DFT results

We ran r2SCAN+D4 on an arsenic dopant on a tellurium site in Hg3Te2Cl2 (I213) (substitution level 1/8) and found that its substitution energy E_sub is 1.4 eV. We ran r2SCAN on Li substituting for Sb (site 2 of 3) in SbTe (P-3m1) (1 in 24) (remark: doubtful: it includes the strain energy of another functional's geometry) and found that its substitution energy E_sub is -1.4 eV. We ran HSE06 on a silver dopant on a mercury site in Mg2HgSe3 (Cc) (substitution level 1/6) and found that its substitution energy E_sub is 1.6 eV. We ran PBEsol on an indium dopant on an aluminum site in RuCu3Al4 (P4/mmm) (substitution level 1/16) and found that its substitution energy E_sub is 1.2 eV. When a nitrogen dopant on an oxygen site (next to 1 Ga and 1 Si) in langasite-type Ca3Ga3Si2TaO14 (substitution level 1/28) is calculated with SevenNet-0+D3(BJ) (machine-learned potential), the substitution energy E_sub is 4.9 eV. We ran MACE-MPA-0 (machine-learned potential) on a palladium dopant on an aluminum site in A15 V3Al (substitution level 1/8) and found that its substitution energy E_sub is -0.3 eV. We ran PBEsol on Zn substituting for Si in Hf3Si2 (P4/mbm) (1 in 12) and found that its substitution energy E_sub is 1.7 eV. We ran PBEsol on Sn substituting for Zn (site 3 of 5) in Zn15In (P-6m2) (1 in 45) (remark: doubtful) and found that its substitution energy E_sub is 0.9 eV.